First-principles data

Q: What does SCAN give for an orthorhombic calcium peroxide(010) slab (Pna21) (7.2 Å thick layer)?
A: The ionization energy is 4.4 eV.